Calculated properties

Task: estimate the HSE06 result for cobalt monoboride in Pnma, #62.
Answer: lowest optical-branch frequency at the BZ center (negative for an imaginary mode) 197.2 cm-1

Q: What does HSE06 give for BiRb2CsF6 in R3, #146?
A: The lowest optical-branch frequency at the BZ center (negative for an imaginary mode) is 58.54 cm-1.

Q: What does vdW-DF-cx give for hydrogen bromide phase III in Cmc21, #36 (at 1.5 GPa)?
A: The lowest optical-branch frequency at the BZ center (negative for an imaginary mode) is 61.27 cm-1.

Task: estimate the BEEF-vdW result for Bi2In2Se5 in P-3m1, #164 (-4.5% biaxial strain parallel to (0001)).
Answer: lowest optical-branch frequency at the BZ center (negative for an imaginary mode) -64.39 cm-1

Q: What does PBEsol give for Al5P3Sb2 in R3m?
A: The lowest optical-branch frequency at the BZ center (negative for an imaginary mode) is 40.25 cm-1, the mean κ_lat (T = 300 K) is 22.94 W m-1 K-1, the lattice thermal conductivity perpendicular to the c axis at 300 K is 28.23 W m-1 K-1 and the κl,avg (300 K, no isotope scattering) is 23.19 W m-1 K-1.

Task: estimate the r2SCAN result for Zn8SSe7 in P3m1, #156.
Answer: lowest optical-branch frequency at the BZ center (negative for an imaginary mode) 26.37 cm-1, mean κ_lat (T = 300 K) 13.51 W m-1 K-1, lattice thermal conductivity perpendicular to the c axis at 300 K 14.21 W m-1 K-1, c-axis lattice thermal conductivity at 300 K 12.12 W m-1 K-1 and κl,avg (300 K, no isotope scattering) 14.13 W m-1 K-1

Q: What does r2SCAN give for GaAuNi2 in P4/mmm, #123 (-2.4% biaxial strain parallel to (001))?
A: The lowest optical-branch frequency at the BZ center (negative for an imaginary mode) is 91.03 cm-1.

Q: What does PET-OMAD-S (machine-learned potential) give for In6PAs4Sb in P3m1?
A: The lowest optical-branch frequency at the BZ center (negative for an imaginary mode) is 18.51 cm-1, the mean κ_lat (T = 300 K) is 6.992 W m-1 K-1, the lattice thermal conductivity perpendicular to the c axis at 300 K is 7.815 W m-1 K-1, the c-axis lattice thermal conductivity at 300 K is 5.347 W m-1 K-1 and the κl,avg (300 K, no isotope scattering) is 7.004 W m-1 K-1.

Q: What does N12 give for Na2BaSrP2 in P-4m2?
A: The lowest optical-branch frequency at the BZ center (negative for an imaginary mode) is 58.29 cm-1, the average electronic part of the relative permittivity is 6.295 and the zero-frequency electronic refractive index (directional average) is 2.509.

Task: estimate the PBEsol result for MgRh2Li in Fm-3m, #225.
Answer: lowest optical-branch frequency at the BZ center (negative for an imaginary mode) 116.9 cm-1

Q: What does rVV10 give for CdPb2I6 in C2/m?
A: The lowest optical-branch frequency at the BZ center (negative for an imaginary mode) is 13.97 cm-1.

Task: estimate the PBEsol result for Sr2RuGa in R3m.
Answer: lowest optical-branch frequency at the BZ center (negative for an imaginary mode) 74.59 cm-1, phonon-limited in-plane resistivity ρab at 300 K 28.51 μΩ·cm, phonon-limited electrical resistivity ρc at 300 K 39.32 μΩ·cm, dimensionless electron–phonon coupling λel-ph 0.403 and mean free path of electrons at 300 K 6.513 nm